First-principles data

* Ti3S4Se2 (P3m1), neutral S vacancy (site 4 of 4), 36-atom cell: LDA N(E) within ~0.4 eV of EF 0.476 states/eV per atom
* MgCu2O3 (Pmmn): r2SCAN N(E) within ~0.4 eV of EF 0.344 states/eV per atom
* TaMo₃Se₆Te₂ (No. 1), neutral molybdenum self-interstitial (Moᵢ), 24-site supercell: HSE06 (remark: doubtful: the cells may differ in a second way, such as a distortion that only some of them made, so their differences needn't come from the stated change) N(E) within ~0.4 eV of EF 0.118 states/eV per atom
* ZrTi₂Te₆ (No. 162), tantalum incorporated on the titanium sublattice (TaTi), 1/6 substitution: HSE06 N(E) within ~0.4 eV of EF 0.279 states/eV per atom
* V₃Ni₄Si₄ (No. 71): BLYP N(E) within ~0.4 eV of EF 0.843 states/eV per atom
* V₈Ga₂C₃N₃ (No. 164), iron incorporated on the gallium sublattice (Fe(Ga)), Fe doping level: 16.7%: r2SCAN (remark: doubtful) N(E) within ~0.4 eV of EF 0.551 states/eV per atom, spin polarisation in the vicinity of the Fermi level 8.03 %, total spin magnetic moment of the cell 2.739 Bohr magnetons, maximum local spin moment 3.059 Bohr magnetons
* RhAl₅ (No. 140): optB88-vdW N(E) within ~0.4 eV of EF 0.324 states/eV per atom
* AuAg₂Sn (No. 119), palladium incorporated on the gold sublattice (PdAu), 1/8 substitution: HSE06 N(E) within ~0.4 eV of EF 0.197 states/eV per atom
* Hf₅Te₈ (No. 12): OFR2 N(E) within ~0.4 eV of EF 0.488 states/eV per atom
* NiTeO (No. 129), nitrogen incorporated on the oxygen sublattice (NO), N doping level: 12.5%: vdW-DF3-opt2 N(E) within ~0.4 eV of EF 0.696 states/eV per atom
* post-perovskite CaIrO₃, chlorine incorporated on the oxygen sublattice (ClO) (4-fold site), 1/18 substitution: rVV10 N(E) within ~0.4 eV of EF 0.536 states/eV per atom
* Co2Si (Pnma): LDA N(E) within ~0.4 eV of EF 1.046 states/eV per atom, spin polarisation in the vicinity of the Fermi level -4.01 %, maximum local spin moment 0.197 Bohr magnetons
* Sr₂MgAu₄Si₃ (No. 115): HSE06 N(E) within ~0.4 eV of EF 0.312 states/eV per atom
* Ca₅Pd₂Ge (No. 69): HSEsol N(E) within ~0.4 eV of EF 0.434 states/eV per atom
* VMoIr₆ (No. 187): r2SCAN+SOC N(E) within ~0.4 eV of EF 0.527 states/eV per atom
* MgScPdNi (No. 216), neutral nickel monovacancy (VNi), 32-site supercell: HSE06 N(E) within ~0.4 eV of EF 0.488 states/eV per atom